Calculated properties

| Formula | System | Method | Shortest N-Rh distance (adsorbate N, surface Rh) [Å] |
|---|---|---|---|
| N adatom on Rh(111) precovered with 13.9 F atoms per nm² | surface cell area 1.01 nm² | rev-vdW-DF2 | 1.89 |